Calculated properties

[r2SCAN meta-GGA] tetragonal CsCo2P2 in #139, under uniaxial strain of +0.8% in the [001] direction: lowest ω_opt(Γ) (< 0 if imaginary) = 71.24 cm-1
[r2SCAN+rVV10] hexagonal PbAt2 in #186, under uniaxial strain of +2.4% in the [11-20] direction: lowest ω_opt(Γ) (< 0 if imaginary) = 13.26 cm-1
[PET-MAD-S 1.6 (machine-learned potential)] trigonal Cr6N in #162: lowest ω_opt(Γ) (< 0 if imaginary) = 62.87 cm-1
[r2SCAN meta-GGA] monoclinic TaMo5 in #10: lowest ω_opt(Γ) (< 0 if imaginary) = 160.6 cm-1